First-principles data

When the point defect P_Se in a sheet of HfSe2 (7.14% P-doped, at an in-plane biaxial strain of -0.8%) is calculated with PBEsol (remark: doubtful), the M_tot per cell is 0.378 μ_B and the max. atomic spin moment m_s is 0.019 μ_B. We ran WC on the neutral point defect V_N (next to 3 Al and 1 In) in trigonal InAlN2 in P3m1 (36-atom simulation cell) (remark: doubtful) and found that its M_tot per cell is 0.458 μ_B and its max. atomic spin moment m_s is 0.042 μ_B. When the neutral point defect V_F in LiF (32-atom simulation cell) is calculated with PBE, the M_tot per cell is 1 μ_B and the max. atomic spin moment m_s is 0.033 μ_B. When a neutral Y vacancy in YTaO4 in P21 (24-atom cell) is calculated with HSE06@PBE (remark: doubtful), the M_tot per cell is 1 μ_B and the max. atomic spin moment m_s is 0.240 μ_B. When S substituting for I (site 2 of 3) in a sheet of Mg4I3Br5 (16.7% S) is calculated with r2SCAN+rVV10, the M_tot per cell is 1 μ_B and the max. atomic spin moment m_s is 0.434 μ_B. When a neutral Si vacancy (next to 1 Ge and 3 Si) in GeSi7 in P-43m (32-atom cell) is calculated with r2SCAN, the M_tot per cell is 2 μ_B and the max. atomic spin moment m_s is 0.174 μ_B. We ran r2SCAN+D3(BJ) on the point defect Cl_O (site 4 of 5) in monoclinic La2Si2O7 in P21/m (1 of 28 replaced) and found that its M_tot per cell is 1 μ_B and its max. atomic spin moment m_s is 0.116 μ_B. We ran PBE on the point defect Ge_Al (site 2 of 3) in rhombohedral GaAl3O6 in R3 (1 of 12 replaced) and found that its M_tot per cell is 0.925 μ_B and its max. atomic spin moment m_s is 0.316 μ_B. When a neutral Al vacancy (next to 1 As and 3 P) in Al2PAs in R3m (28-atom cell) is calculated with PBEsol (remark: doubtful: the moment doesn't fit the electron count, so bands are partly filled on this k-mesh), the M_tot per cell is 1.667 μ_B and the max. atomic spin moment m_s is 0.117 μ_B. We ran PBE on the point defect Sb_Se in trigonal Zn3SSeTe in P3m1 (1 of 4 replaced) (remark: doubtful: the moment doesn't fit the electron count, so bands are partly filled on this k-mesh) and found that its M_tot per cell is 0.548 μ_B and its max. atomic spin moment m_s is 0.096 μ_B. When the neutral point defect S_Cu (site 2 of 2) in enargite-type Cu3PS4 (32-atom simulation cell) is calculated with TPSS, the M_tot per cell is 0.998 μ_B and the max. atomic spin moment m_s is 0.228 μ_B. When the neutral point defect Cu_i in tetragonal HfZrO4 in P-4m2 (24-atom simulation cell) is calculated with PBEsol (remark: doubtful), the M_tot per cell is 0.001 μ_B and the max. atomic spin moment m_s is 0.000 μ_B. We ran LDA on a neutral Al vacancy (next to 3 N) in GaAlNP in P3m1 (36-atom cell) (remark: doubtful) and found that its M_tot per cell is 0.000 μ_B and its max. atomic spin moment m_s is 0.000 μ_B. When the neutral point defect V_Al (next to 4 As) in monoclinic Al3Ga2P3As2 in Cm (30-atom simulation cell) is calculated with TPSS (remark: doubtful), the M_tot per cell is 0.250 μ_B and the max. atomic spin moment m_s is 0.042 μ_B. We ran LDA on the neutral point defect V_In in hexagonal InGa2P3 in P63mc (36-atom simulation cell) (remark: doubtful) and found that its M_tot per cell is 0.950 μ_B. We ran PBE on the point defect Sb_Se in hexagonal MoSSe in P-6m2 (1 of 8 replaced) (remark: doubtful) and found that its M_tot per cell is 0.205 μ_B and its max. atomic spin moment m_s is 0.024 μ_B. We ran PBE on the neutral point defect S_i in orthorhombic MnSO4 in Cmcm (36-atom simulation cell) and found that its M_tot per cell is 30 μ_B and its max. atomic spin moment m_s is 4.528 μ_B. We ran LDA on the point defect W_Ta in ferroelectric LiTaO3 (1 of 8 replaced) (remark: doubtful) and found that its M_tot per cell is 0.333 μ_B and its max. atomic spin moment m_s is 0.167 μ_B. We ran vdW-DF on the neutral point defect V_Mg (4-fold site) in orthorhombic Mg2PtO4 in Imma (28-atom simulation cell) (remark: doubtful: the moment doesn't fit the electron count, so bands are partly filled on this k-mesh) and found that its M_tot per cell is 1.177 μ_B and its max. atomic spin moment m_s is 0.361 μ_B. We ran r2SCAN+D3(BJ) on a neutral Rh-on-Na antisite in Na2LiRh3O6 in C2/m (36-atom cell) and found that its M_tot per cell is 2 μ_B and its max. atomic spin moment m_s is 1.373 μ_B. When Ti substituting for Bi in LaBiAl2O6 in R32 (1 in 4) is calculated with PBEsol (remark: doubtful), the M_tot per cell is 0.999 μ_B. When the point defect N_O in α-quartz GeO2 in P3221 (x_N = 5.56%) is calculated with PW91, the M_tot per cell is 1 μ_B and the max. atomic spin moment m_s is 0.576 μ_B. We ran PBEsol on a neutral Al vacancy in AlGaF6 in P4/mmm (32-atom cell) and found that its M_tot per cell is 3 μ_B and its max. atomic spin moment m_s is 0.333 μ_B. We ran LAK on the point defect Sb_Se (site 1 of 3) in monoclinic SnSSe in Cm (1 of 9 replaced) (remark: doubtful) and found that its M_tot per cell is 0.498 μ_B and its max. atomic spin moment m_s is 0.092 μ_B.